Compound	Symmetry	Case	Method	Remark	Result
tetragonal SrFe2P4	I4/mmm	neutral Sr-site vacancy, 28-atom cell, from the pure elements	PET-OMat-S (machine-learned potential)	-	formation energy 3.22 eV
tetragonal Ba5Bi2OSe	P4/mmm	-	mBEEF	-	calculated widest gap near the Fermi level 0.894 eV; calculated gap between filled and empty levels 0.894 eV
orthorhombic Zr6IrCu5 (010)	Cmmm	13.6 Å film	r2SCAN+SOC	doubtful: it includes the strain energy of another functional's geometry	surface energy 1.70 J/m²
rhombohedral Pb2STe	R-3m	neutral Pb on the S site, 32-atom cell, from the pure elements	LAK	doubtful: it includes the strain energy of another functional's geometry	formation energy 3.77 eV